Simulation summary

We ran anisotropic Eliashberg theory in r²SCAN on cubic RhNb12Ge3 (space group Fm-3) (spin-orbit: if heavy) and found that its superconducting temperature by anisotropic Eliashberg theory in r2SCAN, with any correction for spin-orbit coupling is 12.5 K.
When Fe3Rh2 (space group R-3m) is calculated with DFT-r2SCAN, the largest atomic moment is 3.25 μB, the magnetisation is 2.01 T, the size of the spin polarisation at Fermi level is 50 % and the lead of parallel spins over the best other order is 216 meV per magnetic atom. Experimentally, Fe0.6Rh0.4 (alloy) has a saturation moment per atom of 2.26 μB (0 K).
When monoclinic Ti2Zr2LaBa3N8 (space group Cm) is calculated with r²SCAN+rVV10, from the optical spectrum, the plasma energy of the free electrons is 2.35 eV.
When rhombohedral ZnBPO (space group R3m) is calculated with DFT-r2SCAN, the magnetic moment is 0.00 μB/atom.
When MgZnIn4Ge2N8 (space group P1) is calculated with r²SCANh, the formation energy is -0.31 eV/atom.
We ran DFT-r2SCAN on cubic Y6Ca2SbSe7 (space group Fm-3m) and found that its width of the hyperbolic range of photon energy is 0.00 eV, its chroma C* is 28, its lightness L* is 42, its redness a* is 28, its yellowness b* is -6 and its least plasma energy over polarisations is 3.34 eV.
When rhombohedral Sc2TeS (space group R3m) is calculated with Boltzmann transport at a constant relaxation time (r²SCAN's bands fitted to HSE06's, with spin-orbit coupling), the complexity factor with 10²⁰ holes per cm³ at 300 K is 1.0.
We ran DFT-r2SCAN on tetragonal Sn2HfO4(110) (space group P4_2/mbc) and found that its surface energy is 0.34 J/m2.